HSE06 hybrid DFT gives tetragonal LaMnPtGe2 [I-4m2] (biaxial ε_∥ = -2%, (001) plane) a net magnetic moment of 0.00 μB per atom. r2SCAN meta-GGA predicts that tetragonal CrAu6In [P4/mmm] ((001)-layered antiferromagnetic order) has a net magnetic moment of 0.00 μB per atom. r2SCAN+rVV10 predicts that MnCrF6 [R-3] (on the lattice of CdCrF6) has a net magnetic moment of 0.88 μB per atom. HSE06 hybrid DFT gives GdAgOSe [P4/nmm] (+4.5% biaxial strain in the (001) plane) a net magnetic moment of 1.75 μB per atom. rVV10 predicts that FeBr3 [R-3] (remark: not the ground state) has a net magnetic moment of 1.24 μB per atom. DFT (PBEsol) gives cubic Fe6Al2O [Fm-3m] a net magnetic moment of 0.86 μB per atom. DFT-LDA gives hexagonal NbAlCo [P6_3/mmc] (with the lattice vectors of NbRuCo) a net magnetic moment of 0.00 μB per atom. OFR2 gives monoclinic Ag4Fe2Sn2Se7S [Pm] (under 2 GPa) a net magnetic moment of 0.00 μB per atom. vdW-DF gives NbVBr6 [Fm-3m] a net magnetic moment of 0.25 μB per atom. HSE06+D3 gives C4H12Br4FeP [F-43m] (at 0.5 GPa) a net magnetic moment of 0.23 μB per atom. v2-sregTM gives monoclinic HfV2Te4 [C2/m] (remark: not the ground state) a net magnetic moment of 0.65 μB per atom. GAM gives Mg2NiGaO6 [R3] a net magnetic moment of 0.10 μB per atom.